Computed values

BaMg2ZnSi in I4mm
functional: DFT-r2SCAN
shortest Zn–Si distance: 2.53 Å
shortest Mg–Si distance: 2.80 Å
shortest Ba–Si distance: 3.48 Å

orthorhombic CaVO3
functional: r2SCAN+U shifted to the HSE06 gap
refractive index na at 589 nm: 3.19
refractive index along the b axis at 589 nm: 2.51
c-axis refractive index at 589 nm: 3.09

HgPdTeO6 in P-31c
functional: DFT-HSE06
calculated electronic band gap: 2.9 eV

La3Hf intermetallic in I4/mmm
functional: DFT-r2SCAN
maximum ρλ over the transport axes: 13.4 ×10⁻¹⁶ Ω m²

CaSc intermetallic in P4/nmm
functional: DFT-r2SCAN
maximum ρλ over the transport axes: 72.0 ×10⁻¹⁶ Ω m²
transport spin polarisation: -46 %

SrMn2(P2O7)2 in P-1
functional: r2SCAN+U
volume scaling exponent of the magnetic moment: 0.07
bulk modulus (K): 67.7 GPa

SrRuO3 (strontium ruthenium oxide) in C2/c, 99Ru Mössbauer resonance
functional: DFT-r2SCAN
site-averaged isomer shift δIS (rel. to Ru metal): -0.28 mm/s

Hf3Au intermetallic in Pm-3n
functional: DFT-r2SCAN
EFG tensor eigenvalue Vzz for Hf: 22.5 ×10²¹ V/m²
electric field gradient asymmetry η at the hafnium nucleus: 0.00
magnitude of e²qQ/h at the Hf site: 1832 MHz
highest pure quadrupole resonance frequency of hafnium: 393 MHz
EFG tensor eigenvalue Vzz for Au: 0.00 ×10²¹ V/m²